HSE06 gives TaCs2OF5 (I4mm) a theoretical direct gap E_g^dir of 6.91 eV.
PBE predicts that PtTe (R-3m) has a D_calc of 11.19 g cm⁻³, an energy above the lowest-energy combination of other phases of -12 meV per atom, a cohesive energy (E_coh) of 4.31 eV per atom and a total DOS at the Fermi energy of 0.48 per eV per atom.